Calculated properties

[rev-vdW-DF2] elementary step Al(CH2CHCH2)Cl* → AlCl* + CH2CHCH2* on IrAl(110) with mixed Al/Ir termination (remark: this method puts whole depositions too far uphill): reaction energy with each species adsorbed separately = -0.46 eV
[PBEsol (partly with r2SCAN force constants) + T-matrix and Boltzmann transport] B1 MgO, Sb_Mg defect, q = +3, without phonon-carrier scattering (remark: the same calculation in r2SCAN missed its lab check on dopants that give free carriers; the defect's scattering is probably a little low): kL (300 K, defect conc. 1e17 cm⁻³) = 54.2 W m-1 K-1, lattice thermal conductivity κL (300 K, 1e18 defects/cm³) = 53.9 W m-1 K-1, phonon thermal conductivity at 300 K and a defect density of 1 × 10¹⁹ cm⁻³ = 50.9 W m-1 K-1, κ_latt(300 K) at a defect concentration of 1×10²⁰ cm⁻³ = 35.9 W m-1 K-1, phononic thermal conductivity at 300 K with 1 × 10²¹ defects per cubic centimetre = 14.3 W m-1 K-1
[r2SCAN+rVV10] aniline adsorbed on α-quartz SiO2(0001) with 9.7 geminal silanols per nm², coverage 0.70 per nm², intact: shortest H···N hydrogen-bond distance (surface O-H donor) = 1.62 Å, largest C-N bond length change, adsorbed minus free molecule = 0.030 Å
[RPBE//r2SCAN+rVV10] rearranged form of bare β-Ga2O3(010), after adsorbing 10.2 H per nm², reaction 1/2 H2(g) → H(surface), 1.37 nm² cell (remark: not checked against measurements; a rebuilt layer, which a real surface needn't reach): mean ΔE_rxn from zero up to this coverage = -0.30 eV, avg. reaction energy, initial coverage 7.3 nm⁻², final coverage as stated = -0.18 eV
[r2SCAN+rVV10] Si(111), with one H on each top Si atom, etch step (*Si)SiF3 → *SiF + SiF2(g) (SiF2 leaving), 1.15 nm² cell: d_Si-F (new bond, product) = 1.62 Å
[optB88-vdW//r2SCAN+rVV10] a-Si3N4 with 4.3 NH2/nm² and 4.3 NH/nm², reaction N-H* + Ta(NMe2)5 → N-Ta(NMe2)4* + HNMe2 (Ta(NMe2)5 = pentakis(dimethylamido)tantalum), 1.16 nm² periodic slab model (remark: not checked against measurements; its edge-sharing tetrahedra may be unusually reactive; one patch of a glass that a learned potential made; the slab has a lower form): E(adsorbed products) − E(separated reactants) = -1.38 eV, reaction energy from the separated reactants to the separated products = -0.68 eV, reaction energy from the separated reactants to the separated products, with the surface annealed = -0.88 eV, energy required to desorb the gaseous product = 0.70 eV
[BEEF-vdW on rescaled rev-vdW-DF2 geometries] one Si atom filling a single Al vacancy 2.1 Å beneath the Al/Ru-terminated (110) facet of RuAl (remark: the same calculation in rev-vdW-DF2 missed its lab check on pure metals): Si-for-Al substitution energy vs. solid silicon and aluminum = -0.31 eV, solute segregation energy (zero at the corresponding site 4.2 Å deep, negative where this site is more stable) = 0.02 eV
[DFT-r2SCAN] low-density a-InGaZnO4 (ρ = 5.53 g/cm³), In atom (bonded to 5 O and 1 H; to 6 O without the defect; 1.95 Å from the defect) at an O vacancy holding one H (charge +1; as H on metal; the missing O was bonded to 2 In and 1 Ga; nearest metals In at 2.1 Å, In at 2.2 Å, Ga at 2.9 Å, Zn at 3.8 Å and Zn at 4.1 Å) (remark: not checked against measurements; a learned potential made the glass; without the cell's charged background, about 0.2 eV higher per unit of positive charge; with the core hole its sign may differ): initial-state ΔBE(In 1s) vs. the In mean in the defect-free film = 0.14 eV, initial-state chemical shift of the In 1s XPS binding energy from the same atom's defect-free value = 0.19 eV
[RPBE//rev-vdW-DF2] Ti(CH2)(a) → Ti(a) + CH2(a) on the TiN(100) surface terminated by both N and Ti: reaction barrier measured from the adsorbed reactant = 2.05 eV
[ωB97X-D3(BJ)] gaseous Zn(MeCp)⁺, singlet, cation of: (methylcyclopentadienyl)zinc: ZPVE = 3.054 eV
[LAK on r2SCAN+rVV10 geometries] 2H-MoSe2 (P63/mmc) substitutionally doped with rhenium to 3.2×10²⁰ cm⁻³ (2% of the molybdenum sites), bulk layered structure, periodically repeated neutral impurities, r2SCAN+rVV10 lattice of the pure host, spin-orbit coupling not included (remark: the same calculation in HSE06 missed its lab check): calculated carrier-induced bandgap shift at matched electron density (undoped host, uniform neutralising background) = 0.000 eV
[r2SCAN+rVV10] 2H-MoSe2, Na_Mo defect: Q_Bader(Na), q = +1 = 0.80 e, Q_Bader(Na), q = 0 = 0.80 e, Q_Bader(Na), q = -1 = 0.80 e, Q_Bader(Na), q = -2 = 0.80 e
[DFT (LDA)] wurtzite ZnO alloyed with Sr at 4.17% of the cation sites, stress-free, Zn46Sr2O48 SQS supercell, one configuration, monodomain (remark: the same calculation in r2SCAN+rVV10 missed its lab check): piezo coefficient d33 = 13.4 pm/V, piezo coefficient d31 = -6.6 pm/V, piezo coefficient d15 = -14.8 pm/V, thin-film piezoelectric coefficient d33,f along c, substrate-clamped = 6.12 pm/V
[r2SCAN+rVV10] Ge-doped t-Hf0.5Zr0.5O2 (P42/nmc) with 3.12% cation substitution and 1.56% of O sites vacant, the vacancies left uncompensated, relaxed lattice parameters and positions (zero stress), one Zr16Hf15GeO63 SQS, no configurational averaging (remark: the tetragonal cell is distorted, and is tetragonal only on average; the atoms moved further after the cell was relaxed, which leaves some stress): effective CN of O = 3.3, average bond distance of O to its bonded neighbors = 2.132 Å
[r2SCAN+rVV10] AlMe3 adsorbed on bare monoclinic WO3(001), coverage 0.92 per nm², reacted: split into AlC2H6 (on O) and CH3 (on O), 1 Al-C bond opened (remark: not checked against measurements; electrons probably enter the slab's conduction band, so it's sensitive to the cell and method; counts from the monomer, though the vapour can be largely dimers; other products may be lower): reaction energy for chemisorption from the gas, with reaction at the surface (negative = exothermic) = -2.56 eV
[ωB97X-D3(BJ)] gaseous PbOF2⁺, doublet, cation of: difluorooxolead: net Hirshfeld charge on the Pb atom = 1.29 e, net Hirshfeld charge on the O atom = 0.01 e, Hirshfeld (stockholder) charge of each F atom = -0.15 e, unpaired spin population on lead from Hirshfeld analysis = 0.01, unpaired spin population on oxygen from Hirshfeld analysis = 1.05, Hirshfeld atomic spin population of each F = -0.03